DFT results

Within DFT-r2SCAN, orthorhombic lanthanum indate (Pnma) (remark: without LO-TO splitting) is found to have a top optical phonon of 611 cm-1.

Within DFT-HSE06, B$_{2}$LaLuO$_{6}$ (P$\bar{1}$) is found to have a computed least direct gap of 6.61 eV.